compound & theory & remark & Eb of the adatom relative to the free atom (negative = bound) [eV] \\
\hline
single molybdenum adatom on W(110) whose surface layer is a quarter Pt & PBEsol & the same calculation in r2SCAN+rVV10 missed its lab check on metal adatoms; the added element's arrangement is assumed & -6.313 \\
In monomer on Cu(111) & r2SCAN+rVV10 & this method missed its lab check on metal adatoms & -2.927 \\
isolated Ru adatom on 1 ML pseudomorphic Rh/Ru(0001) & PBEsol & the same calculation in r2SCAN+rVV10 missed its lab check on metal adatoms; the added element's arrangement is assumed & -5.290 \\
adsorbed Ru monomer on Mo(110) stretched biaxially by 1.5% & r2SCAN+rVV10 & this method missed its lab check on metal adatoms & -6.248 \\
a single Ru adatom on Rh(111) under 1.5% of biaxial compression & RPBE & the same calculation in r2SCAN+rVV10 missed its lab check on metal adatoms & -3.924 \\
a single W adatom on Ta(110) with Al in a quarter of its top layer & RPBE & the same calculation in r2SCAN+rVV10 missed its lab check on metal adatoms; the added element's arrangement is assumed & -6.054 \\
Al/RuAl(110) (single adatom, bare surface) & rev-vdW-DF2 & the same calculation in r2SCAN+rVV10 missed its lab check on metal adatoms & -4.212 \\
isolated Ir_ad on Cl:Si(100)-(2×1) (one Si–Cl bond per dimer atom) & PBEsol & the same calculation in r2SCAN+rVV10 missed its lab check on metal adatoms; the adatom is metastable, as it's lower once it enters or rearranges the surface; it lies within the top layers, so is no ordinary adatom & -6.884 \\
adsorbed Mo monomer on Co(0001) stretched biaxially by 3% & r2SCAN+rVV10 & this method missed its lab check on metal adatoms; functionals disagree on its spin & -3.308 \\
Mo monomer on Ag(110) & r2SCAN+rVV10 & this method missed its lab check on metal adatoms; the adatom is metastable, as it's lower once it enters or rearranges the surface & -2.481 \\
isolated Ir adatom on 1 ML pseudomorphic Cu/Ir(111) & RPBE & the same calculation in r2SCAN+rVV10 missed its lab check on metal adatoms; the added element's arrangement is assumed & -3.932 \\
single Si adatom on monolayer MoS2 & rev-vdW-DF2 & not checked against measurements; functionals disagree on its spin & -1.531 \\
individual Mn adatom on the bare Ta-terminated (0001) face of θ-phase TaN & RPBE & the same calculation in r2SCAN+rVV10 missed its lab check on metal adatoms & -3.038 \\